Calculated properties

VNbCP in P-6m2 by MS2 (remark: doubtful: it includes the strain energy of another functional's geometry) -> E_f -0.73 eV per atom